With SevenNet-l3i5 (machine-learned potential), we obtain for TiMnV4Mo2 [Pmmn] ((001) in-plane biaxial strain of -2.4%) an energy relative to the unstrained cell of 11.08 meV/atom and a mean in-plane stress, positive in tension of -5.300 GPa.

Calculations on PtCoAl [P-62m] with MACE-MPA-0 (machine-learned potential) (remark: without LO-TO splitting) yield a highest zone-center phonon of 410 cm⁻¹.

With r²SCAN, we obtain for Ir7RhNi2 [P3m1] (uniaxial strain ε = +3% along [0001]) a mean transverse strain of -0.815 %.

Calculations on RhTeBr [C2/m] with r²SCAN+D3(BJ) yield a hole mass (harmonic mean over directions) of 0.973 m_e.

With TM, we obtain for TaTiPtSe6 [Cm] (pressure: 1 GPa) a density of states within about 0.2 eV of the Fermi level of 0.522 states/eV per atom.

Calculations on TaMo [Fd-3m] (with the lattice vectors of WMo) with OFR2 yield a density of states within about 0.2 eV of the Fermi level of 0.646 states/eV per atom.

With PET-OMAD-S (machine-learned potential), we obtain for Pt4CoCuAl6 [I4/mmm] ((001) in-plane biaxial strain of -0.5%) a volume of 13.6 Å³ per atom.

Calculations on K2CaH4 [I4/mmm] with PET-MAD-S 1.6+D3(BJ) (machine-learned potential) yield a shear modulus (Hill average) of 16.92 GPa, a Young's modulus (Hill average) of 39.74 GPa, an elastic constant C11 of 50.79 GPa, an elastic constant C12 of 3.75 GPa, an elastic constant C13 of 7.62 GPa and an elastic constant C33 of 43.73 GPa.